## tetragonal Ir2ZnAl (I4/mmm, #139)
r2SCAN+SOC results
DOS within ~0.4 eV of EF: 0.320 states/eV per atom

## Mo3Al2GaSb3 (Fmm2)
vdW-DF results
DOS within ~0.4 eV of EF: 0.257 states/eV per atom
enthalpy of mixing ΔH_mix from the I4mm end members MoAlSb and MoGaSb: 2.254 meV per atom

## trigonal TiSb2Rh9 (P-3m1, #164)
optB86b-vdW results
DOS within ~0.4 eV of EF: 0.757 states/eV per atom

## orthorhombic TiNbWAl (Cmm2, #35)
GGA-PBEsol results
DOS within ~0.4 eV of EF: 0.577 states/eV per atom

## orthorhombic ZrTaSi2 (Pmc21, #26)
r2SCAN+rVV10 results
DOS within ~0.4 eV of EF: 0.416 states/eV per atom

## Ga2SbAs (R3m), 2 + 2 superlattice
r²SCAN results
DOS within ~0.4 eV of EF: 0.030 states/eV per atom

## A15 Nb3Pt (Pm-3n)
GGA-PBEsol results
DOS within ~0.4 eV of EF: 1.087 states/eV per atom

## tetragonal Y6Zn3HgIn2 (I4mm, #107)
r²SCAN results
DOS within ~0.4 eV of EF: 0.657 states/eV per atom
maximum zone-centre vibrational frequency of the computational cell: 183.4 cm-1
enthalpy of mixing ΔH_mix from the P4/mmm end members Y3Zn2In and Y3Hg2In: 4.657 meV per atom

## tetragonal Hf2FeCoAl8 (I4/mmm, #139)
HISS results
DOS within ~0.4 eV of EF: 0.282 states/eV per atom
spin polarisation in the vicinity of the Fermi level: 5.05 %
largest on-site spin moment: 1.776 μB

## θ-Al2Cu (I4/mcm)
WC results
DOS within ~0.4 eV of EF: 0.342 states/eV per atom

## Hf2ZrTiN2 (Amm2)
HISS results
DOS within ~0.4 eV of EF: 0.321 states/eV per atom

## tetragonal BaScAs (P4/nmm, #129)
GGA-PBEsol results
DOS within ~0.4 eV of EF: 1.081 states/eV per atom

## monoclinic Zr3Te3SSe2 (Cm, #8)
r²SCAN results
DOS within ~0.4 eV of EF: 0.200 states/eV per atom

## monoclinic La2SbSe (C2/m, #12)
LDA results
DOS within ~0.4 eV of EF: 0.391 states/eV per atom

## Co2NiAl3 (P4/mmm)
BEEF-vdW results
DOS within ~0.4 eV of EF: 0.557 states/eV per atom

## monoclinic Si4GeC3 (Cm, #8)
GGA-PBEsol results
DOS within ~0.4 eV of EF: 0.180 states/eV per atom
maximum zone-centre vibrational frequency of the computational cell: 882.6 cm-1
enthalpy of mixing ΔH_mix from the C2/m end members SiGe and SiC: 99.86 meV per atom

## tetragonal Be2TeO (P-4m2, #115)
rMS-RPBEl results
DOS within ~0.4 eV of EF: 0.127 states/eV per atom

## monoclinic ordered PtSi0.75Ge0.25 (Pm, #6)
GGA-PBEsol results
DOS within ~0.4 eV of EF: 0.248 states/eV per atom
polycrystalline shear modulus in the Voigt-Reuss-Hill approximation: 69.50 GPa
Hill Young's modulus EH: 185.4 GPa
maximum zone-centre vibrational frequency of the computational cell: 397.7 cm-1
enthalpy of mixing ΔH_mix from the Pnma end members PtSi and PtGe: 4.063 meV per atom
νH: 0.334

## TaNiCo2Cu2 (Imm2)
optB88-vdW results
DOS within ~0.4 eV of EF: 0.956 states/eV per atom
spin polarisation in the vicinity of the Fermi level: -28.68 %
largest on-site spin moment: 0.736 μB
enthalpy of mixing ΔH_mix from the F-43m end members TaNiCu4 and TaNiCo4: 40.53 meV per atom

## hexagonal YBC (P-6m2, #187)
r2SCAN+SOC results
DOS within ~0.4 eV of EF: 0.127 states/eV per atom

## hexagonal KAgTe (P-62m, #189)
r²SCAN results
DOS within ~0.4 eV of EF: 0.155 states/eV per atom

## monoclinic CaLaZn (Cm, #8)
HISS+SOC results
DOS within ~0.4 eV of EF: 0.815 states/eV per atom

## tetragonal Ca6MgCd3In2 (I4mm, #107)
LDA results
DOS within ~0.4 eV of EF: 0.608 states/eV per atom

## AlB2-type WB2 (P6/mmm)
GGA-PBEsol results
DOS within ~0.4 eV of EF: 0.428 states/eV per atom